With mBEEF, we obtain for CdBe3SeTe3 (space group Amm2) a volume of 24.0 Å³/atom.